{"compound": "amorphous Si3N4 with 4.3 NH2 and 4.3 NH per nm²", "system": "reaction CHO2* + H* → H2 + CO2* at a full inhibitor layer of HCOOH (bound by HCOOH + NH2* → CHO2* + NH3; 4.3 per nm²), 1.16 nm² cell", "method": "transition-state theory on optB88-vdW//r2SCAN+rVV10", "remark": "r2SCAN+rVV10 missed its lab check on layers' densities and losses; its edge-sharing tetrahedra may be unusually reactive; one patch of a glass that a learned potential made; the slab has a lower form", "Arrhenius activation energy of the forward reaction (250 °C) [eV]": 3.30, "log10 of the rate constant of the forward reaction in s⁻¹ (250 °C)": -18.2, "log10 of the reverse rate constant in s⁻¹ (250 °C)": 5.8}
{"compound": "substitutional fluorine impurity (F_O) in amorphous In-Ga-Zn-O of composition In:Ga:Zn = 1:3:2", "system": "O site, originally CN = 3 with r(O–Ga) = 1.82, 1.83 Å and r(O–Zn) = 1.99 Å, E_C − E_F = 0, w.r.t. ½F2 and ½O2", "method": "DD-PBE0", "remark": "a learned potential made the glass; not checked against measurements; one site in one model", "formation energy (charge +1) [eV]": 0.54}
{"compound": "TiO2 (anatase, 8 f.u.) with Ti partially replaced by 4 Sc and 4 Sb", "system": "lowest-energy arrangement identified, zero stress, space group I-4m2", "method": "PBEsol", "remark": "not checked against measurements", "lowest zone-center optical phonon (24-atom cell, no LO-TO splitting) [cm-1]": 58, "highest zone-center optical phonon (24-atom cell, no LO-TO splitting) [cm-1]": 775}
{"compound": "Si2N2O", "space_group": "Cmc21", "system": "Cu on Si's site, charge +1, spin 2, about C1 symmetry, nucleus: Si with 1 O at 1.61 Å and 3 N at 1.71 to 1.74 Å, 3.19 Å from the atom with the most spin", "method": "r2SCAN on HSE06 geometries", "remark": "the isotropic part lacks core polarization", "isotropic ²⁹Si hyperfine coupling a [MHz]": 7.84, "axial ²⁹Si hyperfine coupling b (A∥ = a + 2b) [MHz]": 0.16}
{"compound": "Ti(HF)NF2 adsorbed on N/Ti-terminated TiN(100)", "method": "optB88-vdW//rev-vdW-DF2", "remark": "the same calculation in rev-vdW-DF2 missed its lab check; a bond is so stretched that an adsorbate may be little more than its pieces; some starts fell apart, so it may be short-lived", "formation energy (against Ti(s), HF(g), NH3(g) and H2(g)) [eV]": -5.51}
{"compound": "hydroxylated β-Ga2O3(010) with 5.8 terminal and 5.8 bridging OH/nm²", "system": "reaction O-ZnEt* + H2O → O-Zn(OH)* + C2H6 (co-reactant's ligand exchange; following O-H* + ZnEt2 → O-ZnEt* + C2H6; the grafted Zn is bonded to one O and two OH of the surface), 1.37 nm² slab cell", "method": "r2SCAN+rVV10", "H-C distance at the transition state (a bond that the reaction forms) [Å]": 1.41, "Zn-O distance at the transition state (a bond that the reaction forms) [Å]": 2.71, "O-H distance at the transition state (a bond that the reaction breaks) [Å]": 1.27, "Zn-C distance at the transition state (a bond that the reaction breaks) [Å]": 2.08, "lower bound on the transition state's imaginary frequency [cm-1]": 1080}
{"compound": "the gas-phase reaction InCl2(OSiMe3) → InCl2 + OSiMe3", "method": "ωB97M(2)//PBE0-D3(BJ)", "remark": "not checked against measurements", "bond dissociation enthalpy at 298 K [kJ/mol]": 369.1}
{"compound": "SiH4 adsorbed on the clean GaN(10-10) surface", "system": "non-dissociative adsorption, θ = 1.01 nm⁻²", "method": "r2SCAN+rVV10", "remark": "at best metastable, as a reacted form is lower in r2SCAN+rVV10", "shortest bond from adsorbate H to surface Ga [Å]": 1.94, "largest change in Si-H bond length on adsorption [Å]": 0.038}